First-principles data

Compound  System  Method  Maximum restoring force on the Mo atom [eV/Å]  Outward normal displacement of Mo at peak force [angstrom]  Emission angle with respect to the normal at the moment the molybdenum escapes the surface [deg]  Kinetic energy of Mo parallel to the surface at the moment of escape [eV]  Slab kinetic energy as the Mo atom clears the surface [eV]  max. displacement in the slab as the Mo gets clear [angstrom]
(110) surface of molybdenum, initially bare, with 10.7 hydrogen atoms added per square nanometer  recoil ejection of Mo from the surface, Mo launched straight out along the surface normal, E$_{recoil}$ = 8.651 eV, 10×Mo-Mo + 3×Mo-H bonds, 1.06 Å under the highest atom, A = 0.84 nm², T = 0 K, one run  r2SCAN molecular dynamics  3.11  0.39  31  0.14  0.35  0.44